DFT results

bare (100)-oriented TiN surface, ordered monolayer of the carboxylic acid C8H8O2 (R-COOH → RCOO* + ½ H2, R = benzyl) by optB88-vdW on rev-vdW-DF2 geometries (remark: not checked against measurements; a small difference, which magnifies errors) => differential reaction energy per molecule from 3.20 to 3.74 molecules/nm² (negative = favorable) -2.6 eV, differential reaction energy per molecule from 3.74 to 4.48 molecules/nm² (negative = favorable) -3.2 eV